{"compound": "monoclinic Sb2OSe2", "space_group": "C2/m", "method": "r2SCAN+rVV10 shifted to the HSE06 gap", "RI at 589 nm (vibration direction 15° from a)": 3.54, "refractive index at 589 nm at 28° to the c axis": 3.96, "refractive index at 589 nm for light polarized along b": 4.11}
{"compound": "monoclinic KBCF6", "space_group": "P2_1/c", "method": "r2SCAN shifted to the HSE06 gap", "refractive index at 589 nm for light polarized along b": 1.37, "refractive index at 589 nm at 36° to the c axis": 1.38, "RI at 589 nm (vibration direction 49° from a)": 1.39}
{"compound": "monoclinic AlNSBr3", "space_group": "P2_1/c", "method": "r2SCAN+rVV10 shifted to the HSE06 gap", "refractive index at 589 nm for light polarized along b": 1.90, "RI at 589 nm (vibration direction 31° from a)": 2.06, "refractive index at 589 nm at 57° to the c axis": 2.24}
{"compound": "triclinic Sc2Te5O13", "space_group": "P-1", "method": "r2SCAN+rVV10 shifted to the HSE06 gap", "refractive index at 589 nm at 41° to the c axis": 2.17, "principal refractive index at 589 nm (41° from b)": 2.21, "RI at 589 nm (vibration direction 37° from a)": 2.24}